DFT results

rev-vdW-DF2 on r²SCAN+rVV10 geometries run on one Li atom on freestanding graphene with a single C vacancy surrounded by 3 substitutional N atoms in place of its rim atoms (remark: the same calculation in r2SCAN+rVV10 missed its lab check) finished: binding energy at the most stable site, relative to the free atom (positive = bound) = 4.73 eV, energy of the transition state for crossing the sheet, with the free atom as zero = -3.57 eV, most favourable site energy, adatom on the perfect sheet taken as zero = -3.42 eV, energy change from an adatom on the pristine sheet to the transition state for crossing the sheet = -2.26 eV
rev-vdW-DF2 on r²SCAN+rVV10 geometries run on one Pt atom on free-standing monolayer 1T-PtS2 with one S vacancy in the upper face (remark: the same calculation in r2SCAN+rVV10 missed its lab check) finished: binding energy at the most stable site, relative to the free atom (positive = bound) = 5.62 eV, energy of the transition state for crossing the sheet, with the free atom as zero = -1.98 eV, most favourable site energy, adatom on the perfect sheet taken as zero = -2.13 eV, energy change from an adatom on the pristine sheet to the transition state for crossing the sheet = 1.50 eV
PBEsol on rescaled r²SCAN geometries run on Ir [No. 225], pair of carbon and nitrogen interstitials, supercell size: 108 sites (remark: not checked against measurements; may not be converged with the cell's size) finished: binding energy of the lowest-energy configuration found (positive = attractive) = 0.049 eV
RPBE on r²SCAN+rVV10 geometries run on one Au atom on free-standing pristine monolayer 1T-ZrS2 (remark: the same calculation in r2SCAN+rVV10 missed its lab check; may not be converged) finished: binding energy at the most stable site, relative to the free atom (positive = bound) = 0.75 eV, energy of the transition state for crossing the sheet, with the free atom as zero = 1.40 eV